compound & functional & Eckart tunneling factor at the highest transition state (100 °C) & Eckart tunneling factor at the highest transition state (200 °C) & Eckart tunneling factor at the highest transition state (300 °C) & Eckart tunneling factor at the highest transition state (400 °C) \\
\hline
the gas-phase abstraction MoBr4 + SiCl3 → MoBr3 + SiBrCl3 & ωB97M-V//ωB97X-D3(BJ) & 1 & 1 & 1 & 1 \\
gas-phase reaction WCl$_6$ + CH$_3$CH$_2$OH → W(CH$_3$CH$_2$O)Cl$_5$ + HCl & ωB97M-V//ωB97X-D3(BJ) (ωB97X-V for some structures) & 1.5 & 1.3 & 1.2 & 1.1 \\